First-principles data

Ba6AuO2 in C2/c by r2SCAN+rVV10 => distance between the nearest barium and oxygen atoms 2.49 angstrom, distance between the nearest barium and gold atoms 3.24 angstrom
MgIr2Ge in Fm-3m by DFT (r2SCAN) => distance between the nearest iridium and germanium atoms 2.64 angstrom, distance between the nearest magnesium and iridium atoms 2.64 angstrom
MgRh4Zn7 in P-1 by DFT (r2SCAN) => distance between the nearest rhodium and zinc atoms 2.53 angstrom, distance between the nearest magnesium and zinc atoms 2.61 angstrom
Pd3Cu7 in C2/m by DFT (r2SCAN) => distance between the nearest palladium and copper atoms 2.55 angstrom, first-neighbor distance r(Cu–Cu) 2.56 angstrom
Sc3Mg6Ag in P2_1/m by DFT (r2SCAN) => distance between the nearest magnesium and silver atoms 2.85 angstrom, first-neighbor distance r(Mg–Mg) 2.97 angstrom, distance between the nearest scandium and magnesium atoms 3.01 angstrom
C24H18N4 in P-1 by r2SCAN+rVV10 => distance between the nearest carbon and hydrogen atoms 1.08 angstrom, distance between the nearest carbon and nitrogen atoms 1.29 angstrom, first-neighbor distance r(C–C) 1.39 angstrom
CoMnAlO4 in P4122 by r2SCAN+U => distance between the nearest aluminum and oxygen atoms 1.79 angstrom, distance between the nearest manganese and oxygen atoms 1.94 angstrom, distance between the nearest cobalt and oxygen atoms 2.04 angstrom
AgAl5 in P-1 by DFT (r2SCAN) => first-neighbor distance r(Al–Al) 2.79 angstrom, distance between the nearest silver and aluminum atoms 2.83 angstrom
Ni2SbTe in Pbcm by DFT (r2SCAN) => first-neighbor distance r(Ni–Ni) 2.60 angstrom, distance between the nearest nickel and antimony atoms 2.60 angstrom, distance between the nearest nickel and tellurium atoms 2.61 angstrom
BeSn2F6 in C2/c by r2SCAN+rVV10 => distance between the nearest beryllium and fluorine atoms 1.54 angstrom, distance between the nearest tin and fluorine atoms 2.09 angstrom
UPu2F8 in C2/m by r2SCAN+U => distance between the nearest uranium and fluorine atoms 2.30 angstrom, distance between the nearest plutonium and fluorine atoms 2.33 angstrom
IrPd3 in I4/mmm by DFT (r2SCAN) => distance between the nearest iridium and palladium atoms 2.74 angstrom, first-neighbor distance r(Pd–Pd) 2.74 angstrom
IrPt2Au in R-3m by DFT (r2SCAN) => distance between the nearest iridium and platinum atoms 2.72 angstrom, first-neighbor distance r(Au–Au) 2.79 angstrom
CsTlTiO3 in Cmcm by DFT (r2SCAN) => distance between the nearest titanium and oxygen atoms 1.74 angstrom, distance between the nearest thallium and oxygen atoms 2.50 angstrom, distance between the nearest cesium and oxygen atoms 3.06 angstrom
Ca6Zn5Si in Cmmm by DFT (r2SCAN) => distance between the nearest calcium and zinc atoms 3.10 angstrom, distance between the nearest calcium and silicon atoms 3.12 angstrom
La2PBr2 in P-3m1 by r2SCAN+rVV10 => distance between the nearest lanthanum and phosphorus atoms 2.95 angstrom, distance between the nearest lanthanum and bromine atoms 3.08 angstrom
Ti8MoSb2 in Immm by DFT (r2SCAN) => distance between the nearest titanium and molybdenum atoms 2.47 angstrom, first-neighbor distance r(Ti–Ti) 2.78 angstrom, distance between the nearest titanium and antimony atoms 2.85 angstrom
La2NiCu2 in C2/m by DFT (r2SCAN) => distance between the nearest nickel and copper atoms 2.45 angstrom, distance between the nearest lanthanum and nickel atoms 2.91 angstrom
TlBaVF6 in P3m1 by r2SCAN+U => distance between the nearest vanadium and fluorine atoms 1.94 angstrom, distance between the nearest barium and fluorine atoms 2.78 angstrom, distance between the nearest thallium and fluorine atoms 2.89 angstrom
Ra2CdAs2 in Cmc2_1 by r2SCAN+rVV10 => distance between the nearest cadmium and arsenic atoms 2.77 angstrom, distance between the nearest radium and arsenic atoms 3.27 angstrom
NbFeRhZn in F-43m by DFT (r2SCAN) => distance between the nearest iron and zinc atoms 2.63 angstrom, distance between the nearest niobium and iron atoms 2.63 angstrom, distance between the nearest rhodium and zinc atoms 2.63 angstrom
Th2CCl3 in C2/m by r2SCAN+rVV10 => distance between the nearest thorium and carbon atoms 2.36 angstrom, distance between the nearest thorium and chlorine atoms 2.86 angstrom
MgMn2Te4 in Fd-3m by r2SCAN+rVV10 => distance between the nearest magnesium and tellurium atoms 2.75 angstrom, distance between the nearest manganese and tellurium atoms 2.81 angstrom
Y5Ge3 in I4/mcm by DFT (r2SCAN) => distance between the nearest yttrium and germanium atoms 2.90 angstrom